{"compound": "Np3O12PbRb4", "space_group": "Im-3m", "method": "r²SCAN", "closest Np–O contact distance [Å]": 1.91, "closest Pb–O contact distance [Å]": 2.45, "closest Rb–O contact distance [Å]": 3.08}
{"compound": "C4NaO12Zn3", "space_group": "R32", "method": "r²SCAN", "closest C–O contact distance [Å]": 1.27, "closest Zn–O contact distance [Å]": 2.01, "closest Na–O contact distance [Å]": 2.41}
{"compound": "KS3TlZr", "space_group": "P2_1/m", "method": "r2SCAN+rVV10", "closest Zr–S contact distance [Å]": 2.46, "closest Tl–S contact distance [Å]": 2.96, "closest K–S contact distance [Å]": 3.13}
{"compound": "Cs2YCd3F12", "space_group": "R-3m", "method": "r²SCAN", "closest Cd–F contact distance [Å]": 2.14, "closest Y–F contact distance [Å]": 2.17, "closest Cs–F contact distance [Å]": 3.26}